DFT results

Within r2SCAN ΔSCF, a Zn atom (neighbours O at 1.93, 1.95, 2.03 and 2.05 Å; nearest metal Zn at 2.55 Å; 1.83 Å from the defect) at an O vacancy (charge +2; the missing O was bonded to 2 In and 2 Zn; nearest metals Zn at 1.8 Å, Zn at 2.4 Å, In at 2.6 Å, Zn at 2.6 Å and In at 2.7 Å) in amorphous In-Zn oxide (In:Zn = 1:3) (remark: not checked against measurements; a learned potential made the glass; without the cell's charged background, about 0.2 eV higher per unit of positive charge) is found to have a Zn 2p binding energy relative to the average for zinc in the defect-free film of 0.37 eV. A Zn atom (neighbours O at 1.89, 1.93 and 2.01 Å; H at 1.72 Å; nearest metal Ga at 2.90 Å; 1.72 Å from the defect) at interstitial H (charge -1; as H on metal; nearest metals Zn at 1.7 Å, In at 2.2 Å, In at 2.2 Å, Ga at 2.9 Å and In at 3.3 Å) in amorphous InGaZnO4 of low density (4.75 g/cm³) was studied in LAK ΔSCF on r2SCAN geometries (remark: not checked against measurements; a learned potential made the glass; usually not the lowest form at this charge; includes a lasting rearrangement of the glass; without the cell's charged background, about 0.2 eV higher per unit of positive charge), where its Zn 2p binding energy relative to the average for zinc in the defect-free film equals -0.62 eV. A Zn atom (neighbours O at 1.87, 1.94, 2.00 and 2.07 Å; nearest metal Zn at 3.02 Å; 2.45 Å from the defect) at interstitial H (charge +1; as a hydroxyl; nearest metals Zn at 2.3 Å, Zn at 2.4 Å, Zn at 2.5 Å, Zn at 2.7 Å and Zn at 3.0 Å) in amorphous Ga-Zn-O with Ga:Zn = 1:5 was studied in r2SCAN ΔSCF (remark: not checked against measurements; a learned potential made the glass; without the cell's charged background, about 0.2 eV higher per unit of positive charge), where its Zn 2p binding energy relative to the average for zinc in the defect-free film equals -0.14 eV.